Calculated properties

Calculations on Al₄Fe₅Mn (P4/mmm) with DFT (PBEsol) (remark: doubtful) yield a net spin moment of 0.15 μB/atom.
With DFT (PBEsol), we obtain for Co₄NbPt (F4̄3m) (biaxially strained by +3% in the (001) plane, cell otherwise fixed) a net spin moment of 0.86 μB/atom.
With HSE12s, we obtain for Co₄NbTa (P3̄m1) (P3̄m1 ordered phase, 62% dissimilar pairs) a net spin moment of 1.60 μB/atom.
Calculations on C₂FeMgO₆ (R3̄) with TASK yield a net spin moment of 0.40 μB/atom.